{"compound": "KInS2(11-20) surface", "space_group": "No. 166", "system": "5.9 Å slab", "method": "GGA-PBE", "ionization energy [eV]": 4.6}
{"compound": "copper chromium disulfide", "space_group": "No. 160", "system": "Va_{Cu}⁰ defect, cell size N_atoms = 28", "method": "r²SCAN", "remark": "doubtful: the moment doesn't fit the electron count, so bands are partly filled on this k-mesh", "total spin moment m_s of the cell [μ_B]": 20.15, "maximum site-projected spin moment [μ_B]": 3.050}